Calculated properties

monoclinic ZrO2 (space group P21/c), Ca on Zr's site next to interstitial H, charge 0, spin 1/2, about C1 symmetry, nucleus: Ca with 1 H at 2.21 Å and 7 O at 2.22 to 2.50 Å, part of the defect, 2.5 Å from the atom with the most spin by PBEsol on HSE06 geometries (remark: this charge is never the stable one) -> eQV_zz/h for ⁴³Ca -1.22 MHz, spin density integrated over the atom's Voronoi cell 0.006 electrons
m-phase ZrO<sub>2</sub> (P21/c) with a tin content of 6.25% of all cations, in-plane lattice fixed to the polar phase's (111) plane at +2% biaxial strain, most stable orientation of this phase, one Zr<sub>30</sub>Sn<sub>2</sub>O<sub>64</sub> special quasirandom structure by DFT (r2SCAN) (remark: not checked against measurements) -> smallest of the three pseudocubic lattice parameters 4.988 angstrom, intermediate pseudocubic lattice constant 5.161 angstrom, longest pseudocubic lattice constant 5.343 angstrom
GB diffusion of Cl in the Σ5 (210)[001] symmetric tilt GB of fcc Au by RPBE (remark: the same calculation in r2SCAN missed its lab check; may depend on the cell's width) -> diffusion activation energy along [1-20], including any defect formation 0.61 eV, minimum activation energy over directions, referenced to bulk diffusion -0.22 eV, Q<sub>gb</sub>,min − Q<sub>bulk</sub> + E<sub>seg</sub> -0.75 eV
monoclinic HfO2 (space group P21/c), Sc on Hf's site next to Y on Hf's site, in its lowest form at each charge by DFT (r2SCAN) (remark: the pair may not be bound; not checked against measurements) -> minimum eigenvalue of the elastic dipole tensor P(q = -2), electron chemical potential at the VBM (positive for a defect that expands the host) 7.1 eV, middle of the three eigenvalues of the elastic dipole P, charge state q = -2, Fermi level pinned at the VBM, P > 0 for expansion 9.0 eV, highest principal component of the elastic dipole tensor, P<sub>max</sub> (charge state -2, Fermi level at the valence band maximum, positive for expansion of the host) 17.5 eV